Simulation summary

PET-OMat-S+D3(BJ) (machine-learned potential) gives the Bi2 Cd1 Si1 (110) surface (I-42d) (4.6 Å film) a specific surface energy of 0.4 J m⁻².